TPSS predicts that cubic ordered Ba0.5Sr0.5InO3 in #225 (remark: doubtful: the cell and its end members may not have kept one structure) has an enthalpy of mixing ΔH_mix from the Pm-3m end members BaInO3 and SrInO3 of 2.417 meV atom⁻¹.